| Crystal | Symmetry | Case | Theory | Remark | Result |
|---|---|---|---|---|---|
| hexagonal Ru | P63/mmc | substitutional Ga on the Ru site at the maximum of the generalized stacking fault energy (GSFE) curve for 1/3[1-100] slip on the (0001) plane | RPBE on r²SCAN geometries | not checked against measurements; the reference site may not be converged | E_seg at the site nearest the fault plane, negative for binding -0.558 eV |
| solid Sr(thd)2(thf)4 | - | molecular crystal, space group C2/c, 2 formula units per primitive cell | r²SCAN+rVV10//rev-vdW-DF2 | the same calculation in rev-vdW-DF2 missed its lab check on differences between like compounds | static-lattice sublimation energy 210.1 kJ/mol; ΔH_subl at 298 K (est., static energy less 2RT) 205.1 kJ/mol |
| Rh(CH2CHCH2)(CO)2 + CH3OH → Rh(CH3O)(CO)2 + CH3CHCH2 TS (protolysis, gas phase) | - | singlet path | ωB97X-D3(BJ) | - | absolute value of the imaginary frequency 1192 cm⁻¹; q_Hirshfeld (first reactant fragment) 0.07 e |
| reaction Rh(C2H4)2(Cp)* → Rh(cyclo[CCHCHCHCH])(C2H4)2* + H* on Rh(111) precovered with 5.1 H per nm² | - | 1.57 nm² cell | harmonic transition-state theory on rev-vdW-DF2 | this method missed its lab check on clean surfaces' barriers; any barrier to entering the layer is left out; may be too fast, as any rise to the separated fragments isn't counted | log10 of the reactive sticking coefficient at 300 °C, neglecting site blocking by the layer 0.0 |
| F-for-N substitution in a suspended h-BN monolayer | - | - | r²SCAN+rVV10 | such values missed their lab check | transition level ε(+2/+1) measured from the VBM -0.60 eV; (+2/+1) charge transition level relative to the vacuum level -6.64 eV; transition level ε(+1/0) measured from the VBM -0.37 eV; (+1/0) charge transition level relative to the vacuum level -6.41 eV; transition level ε(0/-1) measured from the VBM 4.84 eV; (0/-1) charge transition level relative to the vacuum level -1.20 eV |
| amorphous In-Ga oxide (In:Ga = 2:1) | - | In atom (bonded to 5 O at 2.05 to 2.13 Å), defect-free, quenched sample 2 | r²SCAN with semicore states | such values missed their lab check, which had only other elements; a learned potential made the glass | ¹¹⁵In quadrupolar coupling constant C_Q 274 MHz |
| gaseous BrF3 | - | name: bromine trifluoride | ωB97M-V without VV10//ωB97X-D3(BJ) | not checked against measurements | static electronic polarizability (α_xx + α_yy + α_zz)/3 4.71 Å³ |
| a-HfO2 slab with 6.7 surface OH per nm² | - | reaction C2F3O2* + H* → CF3COOH at a full inhibitor layer of CF3COOH (bound by CF3COOH + OH* → C2O2F3* + H2O; 4.2 per nm²), 1.19 nm² cell | transition-state theory on ωB97M-V//r²SCAN+rVV10 | r2SCAN+rVV10 missed its lab check on layers' densities and losses; an upper limit; one patch of a glass that a learned potential made | Arrhenius E_a,fwd at 250 °C 1.66 eV; base-10 logarithm of the forward rate constant in s⁻¹ at 250 °C -3.2 |
| the gas-phase reaction SiH(CH3)3 → SiH(CH3)2 + CH3 | - | - | RPBE//PBE0-D3(BJ) | not checked against measurements | Δ_rH(298 K) 336.9 kJ/mol |
| N_O in low-density a-InGaZnO4 (5.53 g/cm³) | - | at an O site originally bonded to Ga at 1.87 Å, In at 2.11 Å, In at 2.24 Å, In at 2.42 Å | HSE06 (relaxed in HSE06) | a learned potential made the glass; not checked against measurements, and a related check on crystals missed; one site in one model; includes a lasting rearrangement of the glass | effective electron–electron correlation energy U -0.90 eV |
| ScF3(100) at its sixfold site | - | reaction Sc* + F* + Sn(acac)2(g) → Sc(acac)* + SnF(acac)(g) at a top Sc atom (originally bonded to 6 F), 1.62 nm² cell | HSE06-D3(BJ)//r²SCAN+rVV10 | not checked against measurements | ligand uptake energy (negative = exothermic) -1.16 eV |
| first transition state in the aqueous oxidation of the Ge-Si bond of Ge(OH)3-SiH3 (a cluster model of SiGe) by HO2⁻ | - | 3 further explicit waters, etchant at 1 mol/L, multistep oxidation; at this point: Si-O forms | ωB97M-V/SMD//B3LYP-D4 | - | Wiberg bond index of the Ge–Si bond to the leaving group 0.89; q_IAO(central Ge) 1.31 e; q_IAO(leaving Si) 0.45 e |
| the reaction Si3H8* + Br* → SiH3SiH2SiH2* + HBr* on Si-terminated ZrSi2(021) (axes c < a < b) | - | - | harmonic transition-state theory on r²SCAN+rVV10//rev-vdW-DF2 | the same calculation in rev-vdW-DF2 missed its lab check on barriers | log10(k_rev/s⁻¹) at 300 °C, per site at unit coverages 2.2 |
| SiCl4 on NH2/NH-covered amorphous Si3N4 (4.3 and 4.3 per nm², respectively) | - | coverage 0.86 per nm², intact | RPBE-D3//r²SCAN+rVV10 | not checked against measurements; one small patch, and a learned potential made the glass; the surface is metastable, as it has a lower form; a bond of the surface opens | E_slab+ads − E_slab − E_ads,free -0.87 eV |
| SiOCH, modeled as methylated amorphous SiO2 with 2.8 Si-CH3 and 1.4 OH per nm² | - | trichloro(propyl)silane adsorbed, 1.45 nm² cell, gas at 10 Pa | transition-state theory on HSE06-D3(BJ)//r²SCAN+rVV10 | not checked against measurements; one patch of a glass that a learned potential made; the slab may have a lower form | common logarithm of the fraction of sites occupied by the intact molecule at equilibrium at 250 °C, disregarding reactions -6.5 |
| Fe on Mo's site in free-standing monolayer 2H-MoS2 | - | - | r²SCAN+rVV10 | not checked against measurements | zero-charge formation energy from bcc Fe and bcc Mo metals 3.54 eV |
| TiN | Fm-3m | free-standing 2.33 nm thick (100) film, 11 atomic layers, 300 K, current along [001] | PBEsol on rescaled r²SCAN geometries | not checked against measurements | width-normalised Sharvin conductance G_Sh/W 33.3 G₀/nm; area-specific ballistic conductance G_bal/A 1.12 ×10¹⁵ S/m²; per-area ballistic conductance ratio (G/A)/(G/A)_bulk 0.985; ratio of electrical conductivity to that of the bulk for a common constant relaxation time 0.925 |
| interstitial O2 in a-In2O3 | - | mean over sites beside voids | HSE06 | a learned potential made the glass; not checked against measurements, and a related check on crystals missed | effective electron–electron correlation energy U 0.21 eV |
| hexagonal Hf4Al3 | P6/mmm | r2SCAN structure | HSE06 + Boltzmann transport with a constant mean free path | the same calculation in r2SCAN missed its lab check; the mean Hall coefficient's sign depends on the scattering that is assumed; so anisotropic that a polycrystal's value can lie far from the mean | apparent Hall density at T = 295 K based on the magnitude of the average R_H 1.00 ×10²² cm⁻³; Hall-effect mobility at 295 K per nm of carrier mean free path 2.64 cm²/Vs |
| gas-phase reaction GaH → Ga + H | - | - | ωB97M-V//PBE0-D3(BJ) | not checked against measurements | bond-breaking enthalpy at 298 K 274.3 kJ/mol; Gibbs free energy change of the reaction at 298 K and 1 bar 249 kJ/mol; Gibbs free energy change of the reaction at 500 K and 1 bar 231 kJ/mol; Gibbs free energy change of the reaction at 700 K and 1 bar 212 kJ/mol |
| cubic RuSi | Pm-3m | ruthenium self-interstitial, Ru-Ru dumbbell on Ru's site, oriented about ⟨110⟩ | r²SCAN + dilute-defect thermodynamics with r²SCAN vibrations | not checked against measurements | base-10 logarithm of the equilibrium number of defects per lattice site at 400 °C in the stoichiometric compound -55.1; log10 of the equilibrium defect site fraction (per lattice site) at 400 °C, 0.2 at.% Ru excess -54.6; log10 of the equilibrium defect site fraction (per lattice site) at 400 °C, 0.2 at.% Si excess -55.5 |
| a shorted capacitor of tetragonal (P4mm) BaTiO3 (001) between Co-ended CoAl(001) electrodes | - | 16 cation planes thick, ending in TiO2 below and BaO above, CsCl-type CoAl strained to fit the film, abrupt single-domain model, polarized away from the top interface | PBEsol with a finer k-mesh on r²SCAN+rVV10 geometries | the same calculation in HSE06 missed its lab check; sensitive to spin; carriers spilled into the film in r2SCAN+rVV10, so barriers and fields reflect a pinned band edge, not the interface | electron Schottky barrier height with polarization pointing away from the interface 0.40 eV; conduction-band offset from the electrode Fermi level (P toward the interface) -0.12 eV; hole injection barrier at the electrode from which the polarization points away 1.41 eV; hole Schottky barrier height with polarization pointing toward the interface 1.93 eV |
| surface reaction of acac ligands with adsorbed CH3CH2OH to adsorbed Hacac and CH3CH2O on Co(0001) | - | Hacac: acetylacetone (enol), acac: acetylacetonate | optB88-vdW//rev-vdW-DF2 | the same calculation in rev-vdW-DF2 missed its lab check | energy barrier measured from the isolated adsorbed reactants 0.23 eV |
| gaseous bis(cyclopentadienyl)dimethylhafnium (HfCp2Me2) | - | C atom (bonded to H, 2 C and Hf; one of 10 alike), isolated molecule | r²SCAN+rVV10 | - | d(C–H) 1.08 Å; internuclear distance of the carbon-carbon bond 1.41 Å; d(C–Hf) 2.52 Å |